Computed values

With transition-state theory on optB88-vdW//r2SCAN+rVV10, we obtain for the reaction [C6H5N]H* + Hf(NMe2)4 → [C6H5N]Hf(NMe2)3* + HNMe2 (Hf(NMe2)4 = tetrakis(dimethylamido)hafnium) at a full inhibitor layer of aniline (bound by aniline → C6H6N* + ½ H2; 4.0 per nm²) on Ru(0001) + (2×2)-O_hcp at θ = 1/4 (1.76 nm² cell, gas at 10 Pa) (remark: not checked against measurements; from a constrained structure, not a true saddle; with estimated vibrations) a log10 of the rate constant of the reaction from the adsorbed state in s⁻¹ (250 °C) of -30.4. With transition-state theory on rev-vdW-DF2//r2SCAN+rVV10, we obtain for the reaction Ru(C6H6)(chd) → Ru(C6H6)* + chd (Ru(C6H6)(chd) = (benzene)(1,3-cyclohexadiene)ruthenium) on β-Si3N4(0001) with 6.0 × 10¹⁴ cm⁻² OH and 6.0 × 10¹⁴ cm⁻² NH (1.50 nm² cell, gas at 10 Pa) (remark: this method missed its lab check on sticking probabilities; a higher saddle may lie on the way; a lower path may exist; a structure isn't fully relaxed; the saddle covers only part of the step; the saddle may be that of another motion; the slab has a lower form; with estimated vibrations) a log10 of the rate constant of the reaction from the adsorbed state in s⁻¹ (250 °C) of -22.2. Calculations on the reaction O-H* + Hf(MeCp)2Me2 → O-Hf(MeCp)Me2* + MeCpH (Hf(MeCp)2Me2 = dimethylbis(methylcyclopentadienyl)hafnium) at a full inhibitor layer of acetylacetone (enol) (bound by Hacac + OH* → C5H7O2* + H2O; 3.3 per nm²) on a-HfO2 slab with 6.7 surface OH per nm² (1.19 nm² cell, gas at 10 Pa) with transition-state theory on HSE06-D3(BJ)//r2SCAN+rVV10 (remark: not checked against measurements; from a constrained structure, not a true saddle; one patch of a glass that a learned potential made; with estimated vibrations) yield a log10 of the rate constant of the reaction from the adsorbed state in s⁻¹ (250 °C) of -35.0. With transition-state theory on HSE06-D3(BJ)//r2SCAN+rVV10, we obtain for the reaction OH* + Si(nBu)(OH)3 → C4H11O3Si* + H2O (Si(nBu)(OH)3 = butyltrihydroxysilane) on SiOCH, modeled as methylated amorphous SiO2 with 2.8 Si-CH3 and 1.4 OH per nm² (1.45 nm² cell, gas at 10 Pa) (remark: r2SCAN+rVV10 missed its lab check on sticking probabilities; one patch of a glass that a learned potential made; the slab may have a lower form) a log10 of the rate constant of the reaction from the adsorbed state in s⁻¹ (250 °C) of -2.2. Calculations on the reaction MoCl5 → MoCl4* + Cl* at a full inhibitor layer of 3-hexyne (bound by hexyne + H* → C6H11*; 2.7 per nm²), less one molecule per cell, on amorphous WO3 with 4.1 OH per nm² (a model of tungsten's native oxide) (1.46 nm² cell, gas at 10 Pa) with transition-state theory on rev-vdW-DF2//r2SCAN+rVV10 (remark: not checked against measurements; one patch of a glass that a learned potential made; with estimated vibrations) yield a log10 of the rate constant of the reaction from the adsorbed state in s⁻¹ (400 °C) of 6.8. Calculations on the reaction [C5H8N]* + Ru(EtCp)2 → EtCp* + [C5H8N]Ru(EtCp)* (Ru(EtCp)2 = bis(ethylcyclopentadienyl)ruthenium) at a full inhibitor layer of pentanenitrile (bound by BuCN → C5H8N* + ½ H2; 2.8 per nm²), less one molecule per cell, on clean TiN(100) surface (1.78 nm² cell, gas at 10 Pa) with transition-state theory on optB88-vdW//r2SCAN+rVV10 (remark: not checked against measurements; from a constrained structure, not a true saddle; its electronic state is in doubt; the constraint may raise the top; with estimated vibrations) yield a log10 of the rate constant of the reaction from the adsorbed state in s⁻¹ (250 °C) of -14.5. With transition-state theory on rev-vdW-DF2//r2SCAN+rVV10, we obtain for the reaction Ru(CO)3(chd·H)* + H2 → RuH(CO)3(chd·H)* + H* (with that H on an atom that held the fragment) on amorphous TiO2 with 4.1 OH per nm², carrying the product of O-H* + Ru(chd)(CO)3 → O-Ru(CO)3(chd·H)* (1.46 nm² cell, gas at 10 Pa) (remark: not checked against measurements; one patch of a glass that a learned potential made; the saddle may be that of another motion; with estimated vibrations) a log10 of the rate constant of the reaction from the adsorbed state in s⁻¹ (250 °C) of 0.4. With transition-state theory on optB88-vdW//r2SCAN+rVV10, we obtain for the reaction Ta(NtBu)(NMe2)3 → Ta(NtBu)(NMe2)2* + NMe2* (Ta(NtBu)(NMe2)3 = (tert-butylimido)tris(dimethylamido)tantalum) at a full inhibitor layer of aniline (bound by aniline → C6H6N* + ½ H2; 2.7 per nm²), less one molecule per cell, on bare W(110) (1.48 nm² cell, gas at 10 Pa) (remark: not checked against measurements; its electronic state is in doubt; with estimated vibrations) a log10 of the rate constant of the reaction from the adsorbed state in s⁻¹ (250 °C) of -0.7. Calculations on the reaction [C5H4N]* + Ru(tmm)(CO)3 → [C5H4N]Ru(tmm)(CO)2* + CO (Ru(tmm)(CO)3 = tricarbonyl(trimethylenemethane)ruthenium) at a full inhibitor layer of pyridine (bound by pyridine → C5H4N* + ½ H2; 4.2 per nm²) on bare Pt(111) (1.67 nm² cell, gas at 10 Pa) with transition-state theory on optB88-vdW//r2SCAN+rVV10 (remark: not checked against measurements; a structure isn't fully relaxed; from a constrained structure, not a true saddle; other bonds change too; the top may be a constrained point on the way into the layer; with estimated vibrations) yield a log10 of the rate constant of the reaction from the adsorbed state in s⁻¹ (250 °C) of -17.1. With transition-state theory on rev-vdW-DF2//r2SCAN+rVV10, we obtain for the reaction Hf(OiPr)4 → Hf(OiPr)3* + OiPr* (Hf(OiPr)4 = tetraisopropoxohafnium) on bare Co(0001) surface (1.47 nm² cell, gas at 10 Pa) (remark: this method missed its lab check on sticking probabilities) a log10 of the rate constant of the reaction from the adsorbed state in s⁻¹ (250 °C) of 8.7. Calculations on the reaction [C6H4N3]* + Ru(tmm)(CO)3 → [C6H4N3]Ru(tmm)(CO)2* + CO (Ru(tmm)(CO)3 = tricarbonyl(trimethylenemethane)ruthenium) at a full inhibitor layer of benzotriazole (bound by benzotriazole → C6H4N3* + ½ H2; 4.7 per nm²), less one molecule per cell, on bare Cu(111) surface (1.48 nm² cell, gas at 10 Pa) with transition-state theory on rev-vdW-DF2//r2SCAN+rVV10 (remark: not checked against measurements; with estimated vibrations) yield a log10 of the rate constant of the reaction from the adsorbed state in s⁻¹ (250 °C) of -10.0, a log10 of the rate constant of desorption of the gaseous product in s⁻¹ (250 °C) of 7.7 and a log10 of the reaction probability per collision (250 °C) of -24.2. Calculations on the reaction [C6H17N2Si]* + Mo(MeCp)(CO)2(NO) → [C6H17N2Si]Mo(MeCp)(CO)(NO)* + CO (Mo(MeCp)(CO)2(NO) = dicarbonyl(methylcyclopentadienyl)(nitrosyl)molybdenum) at a full inhibitor layer of bis(dimethylamino)dimethylsilane (bound by SiMe2(NMe2)2 → SiC6H17N2* + ½ H2; 2.0 per nm²) on bare Mo(110) (1.54 nm² cell, gas at 10 Pa) with transition-state theory on optB88-vdW//r2SCAN+rVV10 (remark: not checked against measurements; an unconfirmed saddle; with estimated vibrations) yield a log10 of the rate constant of the reaction from the adsorbed state in s⁻¹ (250 °C) of -11.0. Calculations on the reaction O-H* + Ru(tmm)(CO)3 → O-Ru(CO)3(tmm·H)* (Ru(tmm)(CO)3 = tricarbonyl(trimethylenemethane)ruthenium) on La2O3(0001) (hexagonal, hydroxylated, 10.0 OH/nm²) (1.20 nm² cell, gas at 10 Pa) with transition-state theory on HSE06-D3(BJ)//r2SCAN+rVV10 (remark: r2SCAN+rVV10 missed its lab check on sticking probabilities; includes a rearrangement of the surface; the saddle may be that of another motion; the slab has a lower form; the surface has many forms, and lower ones may exist; with estimated vibrations) yield a log10 of the rate constant of the reaction from the adsorbed state in s⁻¹ (250 °C) of 2.0. Calculations on the reaction [C2H3O2]* + MoO2(acac)2 → acac* + [C2H3O2]MoO2(acac)* (MoO2(acac)2 = bis(acetylacetonato)dioxomolybdenum) at a full inhibitor layer of acetic acid (bound by AcOH + OH* → C2H3O2* + H2O; 5.4 per nm²) on a-Al2O3 slab with 7.2 surface OH per nm² (1.11 nm² cell, gas at 10 Pa) with transition-state theory on rev-vdW-DF2//r2SCAN+rVV10 (remark: not checked against measurements; a higher saddle may lie on the way; crowded by its periodic images; from a constrained structure, not a true saddle; one patch of a glass that a learned potential made; the reference layer relaxed to a lower form; the slab has a lower form; with estimated vibrations) yield a log10 of the rate constant of the reaction from the adsorbed state in s⁻¹ (250 °C) of -17.9. With transition-state theory on rev-vdW-DF2//r2SCAN+rVV10, we obtain for the reaction O-H* + Ru(EtCp)(dmpd) → O-Ru(dmpd)* + EtCpH (Ru(EtCp)(dmpd) = (2,4-dimethylpentadienyl)(ethylcyclopentadienyl)ruthenium) on Cu2O(100) with 5.6 bridging OH per nm² (a model of copper's native oxide) (1.43 nm² cell, gas at 10 Pa) (remark: this method missed its lab check on sticking probabilities; a higher saddle may lie on the way; crowded by its periodic images) a log10 of the rate constant of the reaction from the adsorbed state in s⁻¹ (250 °C) of -4.6. With transition-state theory on rev-vdW-DF2//r2SCAN+rVV10, we obtain for the reaction O-H* + Ru(EtCp)(dmpd) → O-Ru(dmpd)* + EtCpH (Ru(EtCp)(dmpd) = (2,4-dimethylpentadienyl)(ethylcyclopentadienyl)ruthenium) on OH-terminated a-MoO3 (4.1 OH/nm²) as a model for molybdenum native oxide (1.46 nm² cell, gas at 10 Pa) (remark: this method missed its lab check on sticking probabilities; a spin crossing wasn't calculated; an approximate top, which may be no true saddle; an electron probably moves on adsorption; its electronic state is in doubt; one patch of a glass that a learned potential made; the adsorbed molecule is an ion; the path was followed in a higher electronic state; with estimated vibrations) a log10 of the rate constant of the reaction from the adsorbed state in s⁻¹ (250 °C) of -0.8.